## Sr4RuO6 (No. 167)
PBEsol+DMFT results
largest lasting moment of a d shell in the paramagnet: 1.723 μB
largest instantaneous moment of a d shell: 2.074 μB

## CsRb2Au3SbAs (No. 8)
PET-MAD-S 1.6 (machine-learned potential) results
energy of mixing from CsRb2Au3Sb2 and CsRb2Au3As2 in the R-3m structure: -0.890 meV/atom

## CaThBr6 (No. 51)
SevenNet-0+D3(BJ) (machine-learned potential) results
bulk modulus: 26 GPa

## Ca6Pd5Ag (No. 65), Ca_Pd⁰ center (site 3 of 3), simulation box of 36 atoms
DFT-r2SCAN results
mean outward shift of the defect site's first shell of neighbours: 0.231 Å
largest shift of a host atom: 0.269 Å

## ScFeSi (1 0 0) surface (No. 139), 3.8-Å-thick slab
MACE-MPA-0 (machine-learned potential) results
surface energy: 1.81 J/m2

## ZrMoO4 (No. 141), Ti_Zr center, on 1 of 4 sublattice sites
DFT-r2SCAN results
net spin moment of the cell: 8 μB
largest spin moment on one atom: 1.423 μB

## ditantalum silicide (No. 140), Rh_Si center, on 1 of 8 sublattice sites
MACE-MPA-0 (machine-learned potential) results
substitution energy: 0.63 eV

## Mg2GeSiO6 (0 1 0) surface (No. 14), 10.1-Å-thick slab
DFT-HSE06 results
ionization energy: 7.34 eV

## Ca4Cu2S5O (No. 12)
DFT-r2SCAN results
mean distance from O to its nearest neighbour: 2.001 Å
mean distance from S to its nearest neighbour: 2.276 Å

## Pb3CdS2Se2 (11-20) surface (No. 166), 4.2-Å-thick slab
SCAN+rVV10 results
ionization energy: 5.20 eV

## zircon-type scandium arsenate
TASK results
remark: doubtful
mean electron mass: 0.68 m_e

## Cd7Se5Te2 (I-4m2), neutral Cd vacancy (site 4 of 4), 28-atom cell, from the pure elements
r2SCAN+rVV10 results
remark: doubtful: it includes the strain energy of another functional's geometry
defect formation energy: 2.68 eV

## stannite Cu2MnGeSe4, Li_i⁰ center, simulation box of 32 atoms
DFT-r2SCAN results
density of states within about 0.4 eV of the Fermi level: 0.141 states/eV per atom
spin polarisation near the Fermi level: -58.94 %
net spin moment of the cell: 19.07 μB
largest spin moment on one atom: 4.356 μB

## In3GaN4 (P-4m2), Pb substituting for Ga, 1 in 8
r2SCAN+rVV10 results
remark: doubtful: the moment doesn't fit the electron count, so bands are partly filled on this k-mesh
net spin moment of the cell: 0.750 μB
largest spin moment on one atom: 0.105 μB

## Ti6PdIn (No. 200)
DFT-r2SCAN results
lattice constant a: 5.134 Å

## Y2Sc3GaN6 (No. 12), Zr_Sc center (site 1 of 2), dopant: Zr, 16.7%
DFT-r2SCAN results
lattice constant a: 14.16 Å
lattice constant b: 3.282 Å
lattice constant c: 6.554 Å
mean distance from the doped site to its 6 nearest neighbours: 2.252 Å
change in volume per atom: 0.596 %

## Pt2SnBi, slab cut parallel to the (001) plane, thickness ≈ 15 Å, indexed as {10-10} in the underlying hexagonal cell, As substituted for the outermost Bi
N12 results
work function: 4.74 eV

## Be8Se7O (No. 156)
DFT-PBEsol results
volume: 15.4 Å³/atom

## Zr4FeGa (No. 124), C_i⁰ center, supercell size: 24 atoms, reference: pure elements
r2SCAN+rVV10 results
defect formation energy: -0.37 eV

## Hf5Ge3 (P63/mcm), Sc substituting for Hf (8-fold site), 1 in 20
r2SCAN+rVV10+SOC results
remark: doubtful: it includes the strain energy of another functional's geometry
substitution energy: -0.17 eV

## Mg2ZrTiO6 (No. 14)
DFT (LDA) results
remark: doubtful: it includes the strain energy of another functional's geometry
energy of formation: -3.36 eV/atom

## LaRh2SbAs (1 0 0) surface (No. 129), 4.4-Å-thick slab
vdW-DF-C09 results
work function: 3.75 eV

## La2MoO5 (I4/m), Fe substituting for Mo, 1 in 4
HISS results
remark: doubtful
theoretical widest gap near the Fermi level: 1.093 eV

## HfZrS2Se2 (No. 12), isolated sheet, 3L
SCAN+rVV10 results
ionization energy: 6.21 eV